Computed values

According to r2SCAN meta-GGA, tetragonal intermetallic TiMn4Pt15 (P4/mmm) has a ρλ along the worst axis of 14.5 ×10⁻¹⁶ Ω m² and a transport spin polarisation of 5 %. At the r2SCAN meta-GGA level, rhombohedral thorium neptunium nitride Th3NpN6 (R-3) shows a mean net atomic charge of Th from Bader analysis of 2.47 e, a mean net atomic charge of Np from Bader analysis of 2.36 e and a mean net atomic charge of N from Bader analysis of -1.63 e.